r²SCANh gives triclinic Ti₁₅Sn₄OsO₄₀ in P1̄, No. 2 a volume of 10.7 A^3/atom.
r²SCAN+rVV10 gives trigonal Cs₃Al₁₁O₁₈ in P3̄m1, No. 164 a volume of 12.2 A^3/atom.